At the PBEsol level, rhombohedral Mo$_{2}$Cr$_{3}$Fe [R$\bar{3}$m, rhombohedral] (pressure: 4 GPa) shows an electronic density of states near the Fermi level (within about 0.2 eV) of 1.434 states/eV per atom.

At the LDA level, Ni2Al [Cmc21] (at 5 GPa) shows an electronic density of states near the Fermi level (within about 0.2 eV) of 0.696 states/eV per atom.

At the r2SCAN+rVV10 level, trigonal As$_{5}$P$_{3}$ [P3m1, trigonal] (uniaxial strain ∥ [11$\bar{2}$0]: +3%) shows an electronic density of states near the Fermi level (within about 0.2 eV) of 0.132 states/eV per atom.

According to HSE06, hexagonal Ta$_{4}$GaSiN$_{2}$ [P$\bar{6}$m2, hexagonal] has an electronic density of states near the Fermi level (within about 0.2 eV) of 0.301 states/eV per atom.

At the HSE06 level, Ru3Co2Al5 [P4/mmm] shows an electronic density of states near the Fermi level (within about 0.2 eV) of 0.347 states/eV per atom.

According to rev-vdW-DF2, monoclinic Sc$_{4}$PAsBiSb [P2/m, monoclinic] has an electronic density of states near the Fermi level (within about 0.2 eV) of 0.231 states/eV per atom.

At the r2SCAN level, tetragonal TaIn$_{3}$ [I4/mmm, tetragonal] shows an electronic density of states near the Fermi level (within about 0.2 eV) of 0.227 states/eV per atom and an average electron speed at the Fermi level of 3.651 10⁵ m/s.

At the PBEsol level, tetragonal Pb$_{2}$CdSnTe$_{4}$ [P4mm, tetragonal] shows an electronic density of states near the Fermi level (within about 0.2 eV) of 0.134 states/eV per atom.

According to optB86b-vdW, orthorhombic ScHf$_{4}$Ti [Amm2, orthorhombic] has an electronic density of states near the Fermi level (within about 0.2 eV) of 0.765 states/eV per atom.

At the MGGAC level, tetragonal ruthenium aluminide [I4$_{1}$/amd, tetragonal] (lattice fixed to that of RuPt) shows an electronic density of states near the Fermi level (within about 0.2 eV) of 1.082 states/eV per atom and an average electron speed at the Fermi level of 2.815 10⁵ m/s.

According to rMS-RPBEl, ZrAl [Pnma] has an electronic density of states near the Fermi level (within about 0.2 eV) of 0.457 states/eV per atom.

According to LAK, orthorhombic TaWZr$_{2}$C$_{4}$ [Pmm2, orthorhombic] has an electronic density of states near the Fermi level (within about 0.2 eV) of 0.573 states/eV per atom.

According to rVV10, rhombohedral WTiS$_{2}$Se$_{2}$ [R3m, rhombohedral] (lattice fixed to that of WSnS$_{2}$Se$_{2}$) has an electronic density of states near the Fermi level (within about 0.2 eV) of 0.454 states/eV per atom.

According to r2SCAN+D3(BJ), Y5C [R-3m] has an electronic density of states near the Fermi level (within about 0.2 eV) of 1.097 states/eV per atom.

At the PBEsol level, tetragonal V$_{3}$Mo$_{5}$ [P4/mmm, tetragonal] ((001) biaxial strain, ε$_{∥}$ = -1.5%, ε$_{⊥}$ = 0) shows an electronic density of states near the Fermi level (within about 0.2 eV) of 0.548 states/eV per atom, an elastic strain energy of 12.40 meV atom⁻¹ and a mean in-plane stress σ$_{∥}$ (positive = tensile) of -9.720 GPa.

According to PBEsol, tetragonal Ag$_{2}$Ru$_{5}$ [I4/mmm, tetragonal] (lattice fixed to that of Ag$_{2}$Cu$_{5}$) has an electronic density of states near the Fermi level (within about 0.2 eV) of 0.902 states/eV per atom.

According to HSEsol, tetragonal MgCdPt$_{2}$In$_{2}$ [P$\bar{4}$m2, tetragonal] ((001) biaxial strain, ε$_{∥}$ = +2%, ε$_{⊥}$ = 0) has an electronic density of states near the Fermi level (within about 0.2 eV) of 0.395 states/eV per atom and a mean in-plane stress σ$_{∥}$ (positive = tensile) of 3.860 GPa.

At the r2SCAN level, Sn4SiGe5 [Cm] shows an electronic density of states near the Fermi level (within about 0.2 eV) of 0.015 states/eV per atom.

According to r2SCAN+rVV10, rhombohedral Ta$_{4}$Re [R$\bar{3}$m, rhombohedral] has an electronic density of states near the Fermi level (within about 0.2 eV) of 0.825 states/eV per atom.

According to PBEsol, orthorhombic AgAuSn$_{8}$ [C222, orthorhombic] (+2% (100) biaxial strain) (remark: doubtful) has an electronic density of states near the Fermi level (within about 0.2 eV) of 0.453 states/eV per atom and an elastic strain energy of 5.381 meV atom⁻¹.

At the optB86b-vdW level, tetragonal Hf$_{2}$RhNi [P4/mmm, tetragonal] shows an electronic density of states near the Fermi level (within about 0.2 eV) of 0.969 states/eV per atom.

According to TPSS, tetragonal InZr$_{2}$Ti [P4/mmm, tetragonal] has an electronic density of states near the Fermi level (within about 0.2 eV) of 0.964 states/eV per atom and an average electron speed at the Fermi level of 2.848 10⁵ m/s.

According to WC, MoCo3 [Pm-3m] has an electronic density of states near the Fermi level (within about 0.2 eV) of 0.916 states/eV per atom, an average electron speed at the Fermi level of 2.323 10⁵ m/s, a near-E$_{F}$ spin polarization of -0.59 % and a largest single-site spin moment (m$_{max}$) of 0.155 μ_B.

According to PBEsol, tetragonal HfZrMoRh [P4mm, tetragonal] (pressure: 9 GPa) has an electronic density of states near the Fermi level (within about 0.2 eV) of 0.806 states/eV per atom and an average electron speed at the Fermi level of 3.431 10⁵ m/s.